DFT results

O at the coincidence interface of Cu(111) with two sheets of 2H-MoS2, substituting at the Cu site of greatest compression, areal density one solute per 1.04 nm², 19:12 cell matching, rotation angle 6.6°, MoS₂ in-plane strains of -0.2% and -0.2%; r2SCAN+rVV10 (remark: not checked against measurements; an idealized interface, with no sites tried inside the MoS2); segregation energy with respect to the interstitial solute in bulk Cu (negative if bound): 0.17 eV
C segregated to the coincidence interface between Cu(111) and Mo(110), 1.11 nm² of interface per solute atom, supercell with 10:8 surface cells, rotation angle 5.3°, in-plane strains in Mo of 0.3% and -1.7%; r²SCAN (remark: not checked against measurements; an idealized interface, with no sites tried inside the Mo); segregation energy from interstitial solution in bulk copper to the energetically most favourable site (negative if bound): -1.99 eV